DFT results

rhombohedral MoSeTe (space group R3m, no. 160) by MACE-MPA-0+D3(BJ) (machine-learned potential) => second-order elastic constant C44 14.02 GPa, Voigt-Reuss-Hill Poisson ratio ν_VRH 0.283
trigonal WHfC (space group P3m1, no. 156), (11-20) facet, 4.6 Å thin film by DFT-PBEsol => γ_surf 3.15 J m-2
cubic Al2PdO4 (space group Fd-3m, no. 227) by PET-OMat-S (machine-learned potential) => G_VRH 50.20 GPa, polycrystalline Young's modulus (Hill) 138.0 GPa, second-order elastic constant C11 194.8 GPa, second-order elastic constant C12 177.3 GPa, second-order elastic constant C44 128.4 GPa, frequency of the highest optical mode at Γ in the computed cell 707.9 cm-1
wurtzite GaAs (space group P63mc, no. 186), (10-10) facet, 7.0 Å thin film by PBE0@PBE => calculated VBM–CBM gap 2.43 eV; vs measured: bulk GaAs (zincblende, F-43m): band gap 1.43 eV
rhombohedral ZnSiN2 (space group R3m, no. 160) by GLLB-SC => calculated VBM–CBM gap 1.89 eV
orthorhombic ordered In0.2Ga0.4Al0.4P (space group Imm2, no. 44) by DFT-PBEsol => direction-averaged hole mass mh (harmonic mean) 0.281 m_0, G_VRH 44.80 GPa, polycrystalline Young's modulus (Hill) 113.6 GPa, Voigt-Reuss-Hill Poisson ratio ν_VRH 0.268, Vickers hardness HV from an empirical formula 6.764 GPa
trigonal Pt3VSe8 (space group P-3m1, no. 164), 2D slab, 2-layer by DFT (LDA) => workfunction 5.51 eV
rhombohedral Al5Ni2Co2Ir (space group R3m, no. 160) by SevenNet-l3i5 (machine-learned potential) => G_VRH 49.29 GPa, polycrystalline Young's modulus (Hill) 135.4 GPa, second-order elastic constant C11 260.3 GPa, second-order elastic constant C12 140.7 GPa, second-order elastic constant C13 130.4 GPa, second-order elastic constant C33 290.1 GPa
tetragonal ordered Sr0.5Ca0.5Au2O4 (space group I-4, no. 82) by PBEsol0 => calculated largest energy gap near the Fermi level 4.049 eV, calculated energy of the lowest unoccupied state relative to the highest occupied state 4.049 eV
orthorhombic Al8CuPt2Co (space group Cmmm, no. 65) by DFT-PBEsol => density of states N(E) averaged over approximately EF ± 0.4 eV 0.443 states/eV per atom
orthorhombic Si2CGe (space group Pmn21, no. 31), (100) facet, 5.2 Å thin film by PET-OMat-S (machine-learned potential) => γ_surf 1.18 J m-2
Ta (space group Im-3m), (110) surface, 20.9 Å film by DFT-PBEsol => density of states N(E) averaged over approximately EF ± 0.2 eV 1.302 states/eV per atom
orthorhombic Ga2S3 (space group Imm2, no. 44), (100) facet, 9.1 Å thin film by PBEsol+D3 => conduction band minimum below the vacuum level 3.94 eV
orthorhombic Pt2PdCs2Se4 (space group Fmmm, no. 69), (110) facet, 5.7 Å thin film by DFT-PBEsol (remark: doubtful: the cells may differ in a second way, such as a distortion that only some of them made, so their differences needn't come from the stated change) => conduction band minimum below the vacuum level 3.21 eV
monoclinic Co8Si2VGe (space group Pm, no. 6) by DFT-PBEsol => average distance between Ge and its 10 nearest neighbours 2.415 Å, average distance between V and its 10 nearest neighbours 2.414 Å
orthorhombic AgCsCl2 (space group Cmcm, no. 63), (001) facet, 8.7 Å thin film by RPBE+D3(BJ) => conduction band minimum below the vacuum level 2.50 eV
monoclinic ordered Ge0.5Si2.5N4 (space group Pm, no. 6), Bi_{Si} (site 5 of 5), 1 in every 15 substituted by DFT-PBE => net spin magnetic moment per cell 1 μ_B, highest spin magnetic moment among all atomic sites 0.153 μ_B
rhombohedral InAlO3 (space group R3c, no. 161) by DFT-HSE06 (remark: doubtful: it includes the strain energy of another functional's geometry) => ΔE_mix vs. R-3c In2O3 and R-3c Al2O3 55.03 meV per atom
monoclinic ordered Cs0.5Na0.5HO (space group Pm, no. 6), V_{O}^{0} (6-fold site), 48-atom simulation cell, with respect to the elemental phases by DFT-PBE => defect formation energy 3.54 eV
monoclinic ordered Cd0.4Zn0.6S (space group Cm, no. 8), V_{S}^{0} (site 1 of 5), 30 atoms/cell by HSE06@PBE => calculated largest energy gap near the Fermi level 2.525 eV, calculated energy of the lowest unoccupied state relative to the highest occupied state 2.525 eV
tetragonal MoPO5 (space group P4/n, no. 85), V_{Mo}^{0}, 28 atoms/cell by DFT-r2SCAN (remark: doubtful) => highest spin magnetic moment among all atomic sites 1.520 μ_B
tetragonal ordered Sr0.5Ca0.5TiO3 (space group I-42m, no. 121) by DFT-PBEsol => lattice parameter a 5.413 Å, c-axis length 7.813 Å
trigonal AlGa5N6 (space group P31m, no. 157), (10-10) facet, 14.4 Å thin film by PW91 => calculated VBM–CBM gap 2.00 eV
antifluorite Rb2Se, (110) facet, 23.0 Å thin film by r²SCAN+D3(BJ)-ATM => calculated lowest direct bandgap 2.083 eV
rhombohedral ordered Ga0.75Al0.25P0.5As0.5 (space group R3m, no. 160), (11-20) facet, 7.9 Å thin film by DFT-r2SCAN (remark: doubtful: it includes the strain energy of another functional's geometry) => γ_surf 0.82 J m-2
monoclinic Sn2PbBaF8 (space group C2/m, no. 12), 2D slab, 1 layer thick by rev-vdW-DF2 => mean NN distance 2.233 Å, z_max − z_min of the atomic positions 6.466 Å, lattice parameter a 4.360 Å, b-axis lattice constant 7.599 Å
CdI2-type FeBr2, 2D slab, 2-layer by rev-vdW-DF2 => mean NN distance 2.602 Å, z_max − z_min of the atomic positions 9.245 Å, mean interlayer spacing ⟨d⟩ 6.225 Å
Na2ClBr (space group R-3m), neutral Na vacancy, 28-atom cell, from the pure elements by PET-OMat-S+D3(BJ) (machine-learned potential) => defect formation energy 4.06 eV
trigonal Mg2Li (space group P-3m1, no. 164) by PET-OMAD-S (machine-learned potential) => volume per atom 21.6 Å^3/atom
orthorhombic ordered Zr0.5Ti0.5Si (space group Pmn21, no. 31), (100) facet, 5.6 Å thin film by DFT-r2SCAN => workfunction 3.87 eV
rhombohedral ScYO3 (space group R3c, no. 161), (11-20) facet, 11.1 Å thin film by DFT (LDA) (remark: doubtful: it includes the strain energy of another functional's geometry) => γ_surf 1.57 J m-2
monoclinic ordered TiCl1.5Br1.5 (space group Cm, no. 8), 2D slab, 1 layer thick by PBE+D3(BJ) => mean NN distance 2.448 Å, z_max − z_min of the atomic positions 3.083 Å, lattice parameter a 6.081 Å, b-axis lattice constant 10.69 Å